DFT results

Calculations on an N DB with two Si back bonds near the Si₃N₄/(001) Si interface (0.5 Å into the amorphous Si3N4 from interface 2, total charge 0, reaction: N• + H2 → N-H + H) with r²SCAN+rVV10 (remark: one path at one site in one model; the released atom ends up bonded, not free; a carrier stays in the bands, so the reacting atoms have another charge; not checked against measurements) yield an E_a (forward) of 0.25 eV, a reverse barrier of 1.64 eV and a ΔE = E_final − E_initial of -1.39 eV. Calculations on an O vacancy near the interface of amorphous Al2O3 on amorphous InGaZnO4 (0.4 Å into the amorphous Al2O3 from interface 2, total charge +1, reaction: H in the O vacancy → the vacancy + H on a nearby anion) with HISS (remark: one path at one site in one model; not checked against measurements) yield an E_a (forward) of 1.62 eV. With r2SCAN, we obtain for a Si dangling bond back-bonded to three C atoms near the Al₂O₃/4H-SiC(0001) interface (0.8 Å into the 4H-SiC from interface 1, the Si face, (0001), of 4H-SiC against Al2O3, total charge +1, reaction: Si-H + H in a bond of the channel → bare Si + H2) (remark: one path at one site in one model; an end point may not be fully relaxed; more than one step, with one saddle converged; the same calculation in HSE06 missed its lab check) an E_a (forward) of 0.08 eV. With RPBE, we obtain for a regular Al-O bond near the interface of Al2O3 on Ge(001) (0.9 Å into the amorphous Al2O3 from interface 1, the upper (001) face of Ge against Al2O3, total charge 0, reaction: Al-O + H2 → Al-H + H-O) (remark: one path at one site in one model; not checked against measurements) an E_a (forward) of 2.35 eV. Calculations on a dangling bond of N3≡Si• type near the Si₃N₄ interface with both polar faces of Al₀.₂₅Ga₀.₇₅N (5.1 Å into the amorphous Si3N4 from interface 2, the N face, (000-1), of Al0.25Ga0.75N against Si3N4, total charge 0, reaction: Si• + HF → Si-F + H) with RPBE (remark: one path at one site in one model; the start was held apart, and is no minimum; a higher saddle may be missing; more than one step, with one saddle converged; the path dips below its start; not checked against measurements) yield an E_a (forward) of 0.27 eV. With LC-ωPBE, we obtain for a Ga dangling bond (backed by three N) near the interface of SiO2 on GaN(1-100) (0.7 Å into the GaN from interface 2, total charge 0, reaction: Ga• + H2 → Ga-H + H) (remark: one path at one site in one model; a doubtful saddle; no saddle lies above both ends; not checked against measurements) an E_a (forward) of 1.03 eV and a reverse barrier of 0.00 eV. Calculations on an As dangling bond with one As, one Ga and one In back-bond near the Al₂O₃/As-terminated In₀.₅Ga₀.₅As(001) interface (1.3 Å into the In0.5Ga0.5As from interface 1, the upper As-terminated (001) face of In0.5Ga0.5As against Al2O3, total charge 0, reaction: As• + H2 → As-H + H) with RPBE (remark: one path at one site in one model; the released atom ends up bonded, not free; the reactants have a lower arrangement; not checked against measurements) yield an E_a (forward) of 0.87 eV. With r2SCAN, we obtain for an O dangling bond (backed by one Si) near the interface of SiO2 on Si(001) (3.8 Å into the amorphous SiO2 from interface 1, total charge 0, reaction: O-H → bare O + H on a nearby anion) (remark: one path at one site in one model; a route with other bond changes is lower; not checked against measurements) an E_a (forward) of 2.58 eV and a reverse barrier of 0.29 eV. Calculations on a Si dangling bond (backed by two Si and one Ge, a centre of the Pb family) near the interface of SiO₂/Si₀.₇₅Ge₀.₂₅(001) interface with the Si₀.₇₅Ge₀.₂₅ strained to Si (0.9 Å into the Si0.75Ge0.25 from interface 1, total charge -1, reaction: Si-H + H in a bond of the channel → bare Si + H2) with r2SCAN (remark: one path at one site in one model; the bonds that change differ from those named; the same calculation in HSE06 missed its lab check) yield an E_a (forward) of 0.82 eV. With r2SCAN, we obtain for V_O near the a-Al₂O₃/bixbyite-In₂O₃(001) interface (7.2 Å into the bixbyite In2O3 from interface 2, total charge +1, reaction: H in the O vacancy → the vacancy + H on a nearby anion) (remark: one path at one site in one model; may include a change elsewhere in the stack; an end point may not be fully relaxed; not checked against measurements) an E_a (forward) of 1.42 eV, a reverse barrier of 0.67 eV and a ΔE = E_final − E_initial of 0.75 eV. With r2SCAN, we obtain for an O vacancy near the interface of amorphous HfO2 on amorphous SiO2 (2.0 Å into the amorphous HfO2 from interface 1, total charge +1, reaction: H in the O vacancy → the vacancy + H on a nearby anion) (remark: one path at one site in one model; not checked against measurements) an E_a (forward) of 2.89 eV. With LC-ωPBE, we obtain for a Si dangling bond (backed by three C) near the interface of SiO2 on the polar faces of 4H-SiC (model 2) (0.7 Å into the 4H-SiC from interface 1, the Si face, (0001), of 4H-SiC against SiO2, total charge 0, reaction: Si• + H2 → Si-H + H) (remark: one path at one site in one model; the same calculation in HSE06 missed its lab check) an E_a (forward) of 0.56 eV, a reverse barrier of 0.11 eV and a ΔE = E_final − E_initial of 0.45 eV. Calculations on a Si dangling bond with three Si back-bonds in the near-interface region of Si(001) covered by HfO₂ (0.7 Å into the Si from interface 2, the lower (001) face of Si against HfO2, total charge 0, reaction: Si• + H2 → Si-H + H) with r²SCAN+rVV10 (remark: one path at one site in one model; the released atom ends up bonded, not free; the same calculation in HSE06 missed its lab check) yield an E_a (forward) of 0.91 eV, a reverse barrier of 0.95 eV and a ΔE = E_final − E_initial of -0.04 eV. With RPBE, we obtain for a Si dangling bond with three Si back-bonds in the near-interface region of Si(001) covered by Al₂O₃ (0.5 Å into the Si from interface 2, the lower (001) face of Si against Al2O3, total charge 0, reaction: Si• + HF → Si-F + H) (remark: one path at one site in one model; the released atom ends up bonded, not free; an end point may not be fully relaxed; more than one step, with one saddle converged; not checked against measurements) an E_a (forward) of 0.23 eV. Calculations on oxygen vacancy near the a-SiO₂/a-InGaZnO₄ interface (model 2) (0.4 Å into the amorphous SiO2 from interface 1, total charge +2, reaction: H in the O vacancy + H on a nearby anion → the vacancy + H2) with HSE06 (remark: one path at one site in one model; no saddle lies above both ends; not checked against measurements) yield an E_a (forward) of 1.91 eV and a reverse barrier of 0.00 eV. With r2SCAN, we obtain for vacant O site near the junction of Si₄O₅N₂ with the (001) surface of Si (4.7 Å into the amorphous Si4O5N2 from interface 1, total charge 0, reaction: among the atoms of Si-Si + H2, a step that breaks H-H and forms Si-H and Si-H) (remark: one path at one site in one model; a more direct path may be much lower; may include a change elsewhere in the stack; not checked against measurements) an E_a (forward) of 1.17 eV and a reverse barrier of 3.81 eV. With r²SCAN+rVV10, we obtain for oxygen vacancy near the a-HfO₂/a-In₂O₃ interface (0.6 Å into the amorphous In2O3 from interface 1, total charge 0, reaction: the O vacancy + H2 → 2 H on its cations) (remark: one path at one site in one model; not checked against measurements) an E_a (forward) of 1.12 eV, a reverse barrier of 1.01 eV and a ΔE = E_final − E_initial of 0.12 eV. With r2SCAN, we obtain for a threefold-coordinated N with a dangling bond (bonded to three Ga) near Si₃N₄/GaN interfaces on polar GaN faces (1.0 Å into the GaN from interface 2, the N face, (000-1), of GaN against Si3N4, total charge +1, reaction: N-H + H on an anion → bare N + H2) (remark: one path at one site in one model; the bonds that change differ from those named; a doubtful saddle; no saddle lies above both ends; more than one step, with one saddle converged; the path dips below its start; a lower spin state wasn't relaxed; not checked against measurements) an E_a (forward) of 4.08 eV. With LC-ωPBE, we obtain for a Si₂Ge≡Si• defect at the SiO₂/Si₀.₅Ge₀.₅(001) interface, Si₀.₅Ge₀.₅ pseudomorphic to Si (0.8 Å into the Si0.5Ge0.5 from interface 2, total charge 0, reaction: Si• + H2 → Si-H + H) (remark: one path at one site in one model; the released atom ends up bonded, not free; the same calculation in HSE06 missed its lab check) an E_a (forward) of 1.13 eV. Calculations on a Ge DB backed by three Ge atoms near the Ge(001)/GeO₂ interface, interface model 2 (0.2 Å into the Ge from interface 2, total charge 0, reaction: Ge• + H2 → Ge-H + H) with HSE06 (remark: one path at one site in one model; the released atom ends up bonded, not free; not checked against measurements) yield an E_a (forward) of 1.44 eV, a reverse barrier of 1.30 eV and a ΔE = E_final − E_initial of 0.14 eV. Calculations on an N dangling bond (backed by three Ga) near the interface of Al2SiO5 on GaN(0001) (1.0 Å into the GaN from interface 2, the N face, (000-1), of GaN against Al2SiO5, total charge 0, reaction: N• + H2 → N-H + H) with HISS (remark: one path at one site in one model; not checked against measurements) yield an E_a (forward) of 0.34 eV, a reverse barrier of 0.75 eV and a ΔE = E_final − E_initial of -0.41 eV. Calculations on an O vacancy near the Al₂O₃/Ga-terminated GaAs(001) interface (0.1 Å into the amorphous Al2O3 from interface 1, the upper cation-terminated (001) face of GaAs against Al2O3, total charge 0, reaction: the O vacancy + H2 → 2 H on its cations) with RPBE (remark: one path at one site in one model; not checked against measurements) yield an E_a (forward) of 0.43 eV, a reverse barrier of 1.23 eV and a ΔE = E_final − E_initial of -0.80 eV. Calculations on an In DB (neighbors: 2 As, 1 O) near the HfO₂/InAs(001) interface (In-terminated InAs) (0.3 Å into the InAs from interface 1, the upper cation-terminated (001) face of InAs against HfO2, total charge 0, reaction: In• + H2 → In-H + H) with HSE06 (remark: one path at one site in one model; the released atom ends up bonded, not free; not checked against measurements) yield an E_a (forward) of 1.43 eV, a reverse barrier of 0.24 eV and a ΔE = E_final − E_initial of 1.19 eV. With r2SCAN, we obtain for a Ge-centred dangling bond with Si₂Ge back-bonds near the SiO₂/Si₀.₂₅Ge₀.₇₅(001) interface with Si₀.₂₅Ge₀.₇₅ at its own relaxed lattice constant (1.4 Å into the Si0.25Ge0.75 from interface 1, total charge 0, reaction: Ge• + H2 → Ge-H + H) (remark: one path at one site in one model; the released atom ends up bonded, not free; the same calculation in HSE06 missed its lab check) an E_a (forward) of 1.35 eV, a reverse barrier of 1.13 eV and a ΔE = E_final − E_initial of 0.22 eV.